First-principles data

HSE06 on r2SCAN geometries gives a Zn atom (neighbours O at 2.01, 2.02, 2.03 and 2.07 Å; nearest metal Ga at 2.73 Å; 2.53 Å from the defect) at an O vacancy holding one H (charge 0; as H on metal; the missing O was bonded to 2 Ga and 1 Zn; nearest metals Ga at 1.7 Å, Ga at 1.9 Å, Zn at 2.6 Å, Ga at 3.0 Å and Ga at 3.2 Å) in amorphous oxide with a metal composition of In:Ga:Zn = 1:2:1 (remark: not checked against measurements; a learned potential made the glass; it may ionize in a larger cell; the isotropic part lacks core polarization; this form is never the stable one in HSE06) an isotropic ⁶⁷Zn hyperfine coupling constant of 95.0 MHz, a zinc-67 principal hyperfine parameter A of smallest magnitude of 88.0 MHz, an intermediate-magnitude principal value of the ⁶⁷Zn hyperfine tensor of 91.0 MHz and a zinc-67 principal hyperfine parameter A of largest magnitude of 106 MHz.

HSE06 on r2SCAN geometries predicts that a Zn atom (neighbours O at 1.90, 1.95, 1.97 and 2.16 Å; nearest metal Ga at 2.71 Å; 4.21 Å from the defect) at an O vacancy holding one H (charge 0; as H on metal; the missing O was bonded to 3 Ga and 1 Zn; nearest metals Ga at 1.7 Å, Ga at 1.9 Å, Ga at 2.5 Å, Zn at 2.7 Å and Ga at 3.6 Å) in amorphous oxide with a metal composition of In:Ga:Zn = 1:4:1 (remark: not checked against measurements; a learned potential made the glass; it may ionize in a larger cell; the isotropic part lacks core polarization; this form is never the stable one in HSE06) has an isotropic ⁶⁷Zn hyperfine coupling constant of 13.6 MHz, a zinc-67 principal hyperfine parameter A of smallest magnitude of 10.2 MHz, an intermediate-magnitude principal value of the ⁶⁷Zn hyperfine tensor of 11.8 MHz and a zinc-67 principal hyperfine parameter A of largest magnitude of 18.9 MHz.

r2SCAN gives a Zn atom (neighbours O at 2.05, 2.06, 2.07, 2.08 and 2.17 Å; nearest metal Ga at 2.82 Å; 3.05 Å from the defect) at an O vacancy with one H 3.6 Å away (charge 0; as H on metal; the missing O was bonded to 1 In, 2 Ga and 1 Zn; the metals nearest to the vacant site are Ga at 1.8 Å, Zn at 2.7 Å, Ga at 3.0 Å, Ga at 3.4 Å and Ga at 3.7 Å) in InGaZnO<sub>4</sub> in a low-density amorphous state at 4.75 g/cm³ (remark: not checked against measurements; a learned potential made the glass; the isotropic part lacks core polarization; this form is never the stable one in HSE06) an isotropic ⁶⁷Zn hyperfine coupling constant of 9.7 MHz, a zinc-67 principal hyperfine parameter A of smallest magnitude of 8.9 MHz, an intermediate-magnitude principal value of the ⁶⁷Zn hyperfine tensor of 9.5 MHz and a zinc-67 principal hyperfine parameter A of largest magnitude of 10.6 MHz.